Sr₂CaZr₂O₇ (I4mm)
functional: PBE
hole conductivity effective mass (directional harmonic mean): 1.407 m_e

Ge2SiN4 (Cc), at 8 GPa
functional: PBE
remark: doubtful
hole conductivity effective mass (directional harmonic mean): 1.305 m_e